With BEEF-vdW, we obtain for Au2La3 [Fmmm, orthorhombic] an average DOS within approximately ±0.4 eV of the Fermi level of 1.237 states/eV per atom.
Calculations on Ba_La in LaRhSi2 [C2/c, monoclinic] (1 of 8 replaced) with hybrid DFT (HSE06) yield an average DOS within approximately ±0.4 eV of the Fermi level of 0.417 states/eV per atom.
Calculations on Hf3N7Ti2Zr2 [C2/m, monoclinic] with DFT-LDA yield an average DOS within approximately ±0.4 eV of the Fermi level of 0.395 states/eV per atom.
With hybrid DFT (HSE06), we obtain for C substituting for N (site 2 of 8) in HfW3Mo4N8 [Pm] (1 in 16) an average DOS within approximately ±0.4 eV of the Fermi level of 0.262 states/eV per atom.
Calculations on NbAu2 [P6/mmm] with OFR2 yield an average DOS within approximately ±0.4 eV of the Fermi level of 0.354 states/eV per atom.
Calculations on Ag_Pd in B2 MnPd [Pm-3m, cubic] (1 of 16 replaced) with hybrid DFT (HSE06) yield an average DOS within approximately ±0.4 eV of the Fermi level of 0.368 states/eV per atom and a total magnetic moment per cell of 0.000 Bohr magnetons.
With N12, we obtain for AlAu3Ga2 [Pmmn, orthorhombic] an average DOS within approximately ±0.4 eV of the Fermi level of 0.300 states/eV per atom.
Calculations on B_i× in B2TiW [Pmc21, orthorhombic] (32-atom supercell) with mBEEF yield an average DOS within approximately ±0.4 eV of the Fermi level of 0.222 states/eV per atom.
Calculations on Mo substituting for Fe in HfFeAl5 [P4/mmm] (1 in 4) with hybrid DFT (HSE06) yield an average DOS within approximately ±0.4 eV of the Fermi level of 0.336 states/eV per atom.
Calculations on I substituting for Se (site 2 of 2) in Pt3Se4 [R-3m] (1 in 16) with DFT-LDA yield an average DOS within approximately ±0.4 eV of the Fermi level of 0.332 states/eV per atom.
With DFT (PBEsol), we obtain for Cd_In in InSnZr2 [P4/mmm, tetragonal] (1 of 8 replaced) an average DOS within approximately ±0.4 eV of the Fermi level of 0.577 states/eV per atom.
Calculations on Mo substituting for V in gamma-VH2 [Fm-3m] (1 in 16) with DFT (PBEsol) yield an average DOS within approximately ±0.4 eV of the Fermi level of 0.498 states/eV per atom.
With GAM, we obtain for Pd_Ag (site 1 of 5) in Ag12Au3Cu [P4/mmm, tetragonal] (1 of 24 replaced) an average DOS within approximately ±0.4 eV of the Fermi level of 0.312 states/eV per atom.
Calculations on Va_Ga× (next to 5 Ga) in BaGa6Ir [P4/mmm, tetragonal] (32-atom supercell) with r²SCAN+SOC yield an average DOS within approximately ±0.4 eV of the Fermi level of 0.426 states/eV per atom.
Calculations on Ir_Ru (next to 1 Ag, 7 Al, 2 Co and 4 Ru) in AgAl5CoRu3 [Cm, monoclinic] (1 of 9 replaced) with r²SCAN+rVV10 yield an average DOS within approximately ±0.4 eV of the Fermi level of 0.353 states/eV per atom, a spin polarization ratio near the Fermi energy of -15.91 %, a total magnetic moment per cell of 7.027 Bohr magnetons and a highest spin moment of any atom of 2.045 Bohr magnetons.
Calculations on a neutral B interstitial in Ba2MgPd4Sb3 [P-4m2] (30-atom cell) with r²SCAN+SOC yield an average DOS within approximately ±0.4 eV of the Fermi level of 0.391 states/eV per atom.
With hybrid DFT (HSE06), we obtain for W_Se× (site 3 of 6) in a sheet of PdSe6WZr (27-atom supercell) an average DOS within approximately ±0.4 eV of the Fermi level of 0.164 states/eV per atom.
Calculations on S2Sb6Se2Te5 [P-1, triclinic] with r²SCAN+D3(BJ) (remark: doubtful) yield an average DOS within approximately ±0.4 eV of the Fermi level of 0.069 states/eV per atom.
Calculations on Al_Sn in Sn2Ta [I4/mcm, tetragonal] (1 of 16 replaced) with DFT (r2SCAN) yield an average DOS within approximately ±0.4 eV of the Fermi level of 0.458 states/eV per atom.
With hybrid DFT (HSE06), we obtain for Nb_Mg in spinel Mg2O4V (1 of 8 replaced) an average DOS within approximately ±0.4 eV of the Fermi level of 0.083 states/eV per atom, a spin polarization ratio near the Fermi energy of 100 %, a total magnetic moment per cell of 7 Bohr magnetons and a highest spin moment of any atom of 1.562 Bohr magnetons.
Calculations on a neutral Nb-on-Hf antisite in Hf4NbN4 [I4/m] (36-atom cell) with hybrid DFT (HSE06) yield an average DOS within approximately ±0.4 eV of the Fermi level of 0.241 states/eV per atom.
With DFT (PBEsol), we obtain for N_C (site 1 of 4) in C7Ta6Ti [R-3m, rhombohedral] (14.3% N-doped) an average DOS within approximately ±0.4 eV of the Fermi level of 0.324 states/eV per atom.
Calculations on Va_Y× (20-fold site) in Al7Y3Zn2 [R-3m, rhombohedral] (48-atom supercell) with DFT (PBEsol) yield an average DOS within approximately ±0.4 eV of the Fermi level of 0.333 states/eV per atom.
With hybrid DFT (HSE06), we obtain for Ir_Rh (site 1 of 5) in CoNi3Rh12 [P4/mmm, tetragonal] (8.33% Ir-doped) an average DOS within approximately ±0.4 eV of the Fermi level of 0.635 states/eV per atom, a spin polarization ratio near the Fermi energy of -21.54 % and a highest spin moment of any atom of 2.446 Bohr magnetons.
With DFT (PBEsol), we obtain for a neutral C interstitial in CaTaGe [P4/nmm] (24-atom cell) an average DOS within approximately ±0.4 eV of the Fermi level of 0.309 states/eV per atom.
With DFT (r2SCAN), we obtain for a neutral Ta vacancy in TaNi [P4/mmm] (32-atom cell) an average DOS within approximately ±0.4 eV of the Fermi level of 0.917 states/eV per atom.
Calculations on AgCu4Dy [F-43m, cubic] with DFT (r2SCAN) (remark: doubtful: the cells may be in different spin or electronic states, so their differences needn't come from the stated change) yield an average DOS within approximately ±0.4 eV of the Fermi level of 1.042 states/eV per atom, a spin polarization ratio near the Fermi energy of -54.67 % and a highest spin moment of any atom of 4.645 Bohr magnetons.
With BEEF-vdW, we obtain for Hf8Os3RuTi4 [I4/mmm, tetragonal] an average DOS within approximately ±0.4 eV of the Fermi level of 1.154 states/eV per atom.
With hybrid DFT (HSE06), we obtain for Ba2CoNZn [P4/mmm, tetragonal] an average DOS within approximately ±0.4 eV of the Fermi level of 0.499 states/eV per atom.
Calculations on Ge_Nb× (6-fold site) in Ge2Nb3 [P4/mbm, tetragonal] (30-atom supercell) with DFT (PBEsol) yield an average DOS within approximately ±0.4 eV of the Fermi level of 0.526 states/eV per atom.
Calculations on AgAu7In2Sn2 [C2/m, monoclinic] with DFT (r2SCAN) yield an average DOS within approximately ±0.4 eV of the Fermi level of 0.344 states/eV per atom.
With r²SCAN+SOC, we obtain for Sc_Pt× in BaPt2Sc2 [I4/mmm, tetragonal] (25-atom supercell) an average DOS within approximately ±0.4 eV of the Fermi level of 0.856 states/eV per atom.